## AsI₃ (arsenic triiodide), nanosheet, ε_biax = +2% in plane
PBEsol results
conduction band minimum below the vacuum level: 4.02 eV

## Tl₂S (thallium(I) sulfide), nanosheet
r²SCAN results
conduction band minimum below the vacuum level: 3.08 eV

## Ga₂TeSe, nanosheet, ε_biax = +0.5% in plane
PBE results
remark: doubtful
conduction band minimum below the vacuum level: 4.42 eV

## AlSe (aluminum monoselenide), nanosheet
PBEsol+D3(BJ) results
conduction band minimum below the vacuum level: 3.54 eV

## W₂Mo₂Se₃STe₄, nanosheet, ε_biax = +1% in plane
r²SCAN results
remark: doubtful
conduction band minimum below the vacuum level: 4.48 eV

## Sb₄S₃Se₃, nanosheet
r²SCAN results
remark: doubtful
conduction band minimum below the vacuum level: 4.48 eV

## Al2SeS, sheet, +2% biaxial strain in its plane
HSE06@PBE results
remark: doubtful
conduction band minimum below the vacuum level: 3.74 eV

## CdSn₅O₆, nanosheet
PBE results
remark: doubtful
conduction band minimum below the vacuum level: 3.20 eV

## InS, sheet
r²SCAN results
conduction band minimum below the vacuum level: 3.59 eV

## GeS (germanium monosulfide), nanosheet, ε_biax = +2% in plane
PBE results
conduction band minimum below the vacuum level: 3.28 eV

## Bi₂Te₃ (bismuth telluride), nanosheet, ε_biax = +1% in plane
PBEsol results
conduction band minimum below the vacuum level: 4.61 eV

## BiSBr (bismuth sulfobromide), nanosheet, ε_biax = +1.5% in plane
PBE results
conduction band minimum below the vacuum level: 5.13 eV

## BiSb₃Te₆, nanosheet
HSE06@PBE results
conduction band minimum below the vacuum level: 3.97 eV

## In₂SeS, nanosheet
PBEsol results
remark: doubtful
conduction band minimum below the vacuum level: 4.36 eV

## GeSc₂Se₄, nanosheet, ε_biax = -1.5% in plane
HSE06 results
remark: doubtful
conduction band minimum below the vacuum level: 4.71 eV

## MnTiCl₆, nanosheet
PBE+D2 results
conduction band minimum below the vacuum level: 5.59 eV

## WMoS₄, nanosheet
r²SCAN+rVV10 results
conduction band minimum below the vacuum level: 4.22 eV

## GeBiSbTe₄, nanosheet
PBE results
remark: doubtful
conduction band minimum below the vacuum level: 4.90 eV

## BiSbSeTe₂, nanosheet, ε_biax = +2% in plane
WC results
conduction band minimum below the vacuum level: 4.08 eV

## MoSTe, nanosheet, +2% uniaxial strain along the shortest lattice vector, other dimensions fixed
r²SCAN results
remark: doubtful
conduction band minimum below the vacuum level: 5.12 eV

## Hf₃ZrSe₈, nanosheet
WC results
conduction band minimum below the vacuum level: 5.14 eV

## In₆TeS₅, nanosheet, -0.75% uniaxial strain along the shortest lattice vector
HSE06@PBE results
remark: doubtful
conduction band minimum below the vacuum level: 4.05 eV

## BN (boron nitride), nanosheet
HSE06 results
conduction band minimum below the vacuum level: 1.00 eV

## Sc₂SSe₂, nanosheet
PBEsol results
conduction band minimum below the vacuum level: 5.18 eV